Calculated properties

formula  symmetry  case  method  remark  result
Sn₃InSb  Imma  -  r2SCAN+rVV10  -  crystal density 5.59 g cm⁻³; decomposition energy (negative if stable) 72 meV atom⁻¹; cohesive energy 3.18 eV atom⁻¹; DOS at EF 0.12 per eV per atom
TcMgO₃  R3c  -  r²SCAN  -  formation energy per atom -2.18 eV atom⁻¹
ZrB₂P₂  P6̄m2  (101̄2) facet  r²SCAN  -  surface formation energy 0.87 J/m^2
Bi₃LaO₆  P1̄  -  r2SCAN+rVV10  -  volume 17.9 Å³ per atom
HfMn₂Se₄  P3̄m1  -  r2SCAN+rVV10  -  volume 24.6 Å³ per atom
Mn13Si3  P4mm  -  r²SCAN  the magnetic order is undecided  largest site-resolved magnetic moment 3.63 Bohr magnetons; magnetisation μ0M 0.00 T; abs(P(EF)) 0.00 %
Ni₅SnO₁₀B₂  P2₁/c  -  r2SCAN+U  -  formation energy per atom -1.75 eV atom⁻¹
Cr₃V₂Si  P3̄m1  non-spin-polarized  r²SCAN  -  crystal density 6.66 g cm⁻³; cohesive energy 4.19 eV atom⁻¹; DOS at EF 1.025 per eV per atom
gallium niobate (GaNbO₄)  I4₁/a  -  HSE06  -  computed bandgap energy 4.14 eV
Ag2CoGe2Te5  Cm  -  r²SCAN  -  volume 26.4 Å³ per atom
Fe2AlSb  P3m1  -  r2SCAN+rVV10  the magnetic order is undecided  largest site-resolved magnetic moment 2.69 Bohr magnetons; magnetisation μ0M 0.00 T; abs(P(EF)) 0.00 %; magnetic energy difference ΔE = E_other − EFM (lowest-energy other order) -1 meV per magnetic atom
Zr₇C₂  P6₃/mmc  -  r²SCAN  -  volume 19.6 Å³ per atom